DFT results

Within HISS, Ag2ZnSiS4 in I-4 (+1.6% uniaxial strain along [110]) is found to have a calculated minimum vertical band gap of 3.590 eV, a strain energy per atom of 1.052 meV per atom and a uniaxial stress (tension positive) of 0.999 GPa. Measurements on unstrained Ag2ZnSiS4 (monoclinic, Pc) find a band gap of 3.28 eV (direct).

Within rVV10, Ag$_{2}$TeI$_{6}$ in R$\bar{3}$ is found to have a cell volume per atom of 36 Å^3/atom.

Within PBEsol, Ca2AuZn3 in Cm (remark: without LO-TO splitting) is found to have an ω$_{max}$(Γ) of 200 cm-1.

Within PET-OMat-S (machine-learned potential), CaMgZn$_{2}$Al in I$\bar{4}$m2 ((001) biaxial strain, ε = -0.75%) is found to have a strain energy per atom of 0.441 meV per atom and an average in-plane stress (σ$_{xx}$ + σ$_{yy}$)/2 (tensile > 0) of -0.459 GPa.

LuAgSSe in R$\bar{3}$m ((11$\bar{2}$0) biaxial strain, ε = +1.5%) was studied in PBEsol, where its strain energy per atom equals 1.896 meV per atom and its average in-plane stress (σ$_{xx}$ + σ$_{yy}$)/2 (tensile > 0) equals 0.933 GPa.

Within optB88-vdW, AgZnGaS3 in Cm is found to have an average electron effective mass of 0.14 m₀.

Within rMS-RPBEl, K$_{2}$Ag$_{2}$TiSe$_{4}$ in C222 is found to have a cell volume per atom of 30 Å^3/atom.

Within r2SCAN, CaMnSiCO$_{6}$ in R3 is found to have a magnetization M of 0.5 μ_B/atom.

Sr2MgZr3N6 in C2/m was studied in PBEsol, where its E$_{form}$ equals -1.4 eV atom⁻¹.

SnGe in Cm (on the lattice of AlGe) was studied in r2SCAN, where its ⟨d$_{NN}$⟩ equals 2.684 Å and its average distance from the Sn site to its first coordination shell equals 2.879 Å.

Ir$_{3}$Ru in Pm$\bar{3}$m was studied in rSCAN, where its N(E) within ~0.2 eV of E$_{F}$ equals 0.904 states/eV per atom.

AgCuIn2Te4 in I-42m (-1% biaxial strain in the (001) plane) was studied in N12 (remark: without LO-TO splitting), where its ω$_{max}$(Γ) equals 175 cm-1.

Within PET-OMAD-S (machine-learned potential), TaMoSi2P2 in P4mm (remark: without LO-TO splitting) is found to have an ω$_{max}$(Γ) of 488 cm-1.

CaAg2SiS3Se in P1 was studied in PET-OMAD-S (machine-learned potential), where its E$_{form}$ equals -0.8 eV atom⁻¹.

Ag5InSb in P4/mmm was studied in PET-OMat-S (machine-learned potential), where its single-crystal elastic constant C44 equals 26.88 GPa and its Voigt-Reuss-Hill Poisson ratio ν$_{VRH}$ equals 0.407.

Within r2SCAN, ZrTaC$_{2}$ in P4mm is found to have an electrical resistivity at 300 K of 29 μΩ cm.